PBEsol run on LaSb2B2N (space group I4/mmm, no. 139) finished: density of states within about 0.2 eV of the Fermi level = 0.300 states/eV per atom, Drude plasma energy (mean over directions) = 6.044 eV, Drude plasma energy (in the basal plane) = 7.096 eV, Drude plasma energy (along c) = 2.981 eV, resistivity times mean free path, ρλ (mean over directions) = 12.74 10⁻¹⁶ Ω m², resistivity times mean free path, ρλ (in the basal plane) = 9.323 10⁻¹⁶ Ω m²
HSE06 run on Ge3Si2C (space group P3m1, no. 156) finished: density of states within about 0.2 eV of the Fermi level = 0.044 states/eV per atom